{"compound": "ZnMgSe₂", "space_group": "Cm", "method": "GGA-PBEsol", "mean distance from Zn to its 4 nearest neighbours [Å]": 2.455}
{"compound": "MgZn5S2Se4", "space_group": "Cm", "method": "HSE", "mean distance from Zn to its 4 nearest neighbours [Å]": 2.440}